First-principles data

We ran r²SCAN on Ge6SnSi3C6 in Pm (+2% biaxial strain in the (001) plane) (remark: doubtful: two programs disagree under PBEsol) and found that its m_e* is 0.31 m_e.
When MgZnMo2O8 in P2, no. 3 is calculated with rSCAN, the V/N is 10.8 Å^3/atom.
We ran r²SCAN on MnFe3Co2Ni2 in Amm2 and found that its calculated E_gap is 0.00 eV.
When ZrNbTi2V2Ru2 in P-4m2 is calculated with PET-OMat-S (machine-learned potential), the V/N is 16.0 Å^3/atom.
We ran GW (G₀W₀@HSE06) on GeSn4S7Se3 in P3m1 (on the lattice of ZrSn4S7Se3) and found that its calculated E_gap is 1.07 eV.
We ran r²SCAN on La2Rh2PdGe3 in Amm2, no. 38 and found that its electronic density of states near the Fermi level (within about 0.2 eV) is 0.448 states/eV per atom.
When Ni4V2Ge5 in Ibam (+1% uniaxial strain along [100]) is calculated with HSE06, the electronic density of states near the Fermi level (within about 0.4 eV) is 0.421 states/eV per atom.
When Co5Al7 in Amm2, no. 38 (strained +1.5% in shear between [100] and [010]) is calculated with PBEsol, the mean distance to the closest neighbouring atom is 2.418 Å, the minimum distance from Al to its nearest neighbors is 2.349 Å and the first-shell Al bond distance (max.) is 2.877 Å.